Simulation summary

We ran PBEsol on Y4ScAlN6 (C2/m) and found that its formation energy per atom is -1.63 eV atom⁻¹.
We ran mBEEF on Rb4Li4TeSe3 (I4mm) and found that its formation energy per atom is -1.30 eV atom⁻¹.
We ran PET-OMAD-S (machine-learned potential) on Sr5CaAs4P2 (Amm2) and found that its formation energy per atom is -1.08 eV atom⁻¹.
When HfV5Sn2 (P-4m2) is calculated with PBEsol, the formation energy per atom is -0.07 eV atom⁻¹.
We ran PBEsol on MgCd3As8 (C222) and found that its formation energy per atom is -0.10 eV atom⁻¹.
We ran PET-OMAD-S (machine-learned potential) on GaAl4As3Sb2 (R3m) and found that its formation energy per atom is -0.27 eV atom⁻¹.
Measurements on MoS2 (P63/mmc) find a formation enthalpy of -275.4 kJ/mol (298 K). We ran r²SCAN+rVV10 on 3R-molybdenum disulphide and found that its formation energy per atom is -1.07 eV atom⁻¹.
When KCuS (Cmcm) is calculated with LDA, the formation energy per atom is -0.77 eV atom⁻¹.
When Sr8N4Se (F-43m) is calculated with PBEsol, the formation energy per atom is -0.77 eV atom⁻¹.
When HfTiMoPd (P4mm) is calculated with TM, the formation energy per atom is -0.41 eV atom⁻¹.
We ran MACE-MPA-0 (machine-learned potential) on Ni2PtPd (P4/mmm) and found that its formation energy per atom is -0.04 eV atom⁻¹.
We ran PBEsol on Fr2AgBiBr2Cl4 (I4/mmm) and found that its formation energy per atom is -1.32 eV atom⁻¹.
When BaZnAg2Ga (I4mm) is calculated with PBEsol, the formation energy per atom is -0.24 eV atom⁻¹.
When TaVCN (P-3m1) is calculated with LDA, the formation energy per atom is -0.94 eV atom⁻¹.
We ran SevenNet-0 (machine-learned potential) on TiNb2RuN2 (Imm2) and found that its formation energy per atom is -0.70 eV atom⁻¹.
When Al2Te2BrI (Cm) is calculated with PET-OMat-S+D3(BJ) (machine-learned potential), the formation energy per atom is -0.73 eV atom⁻¹.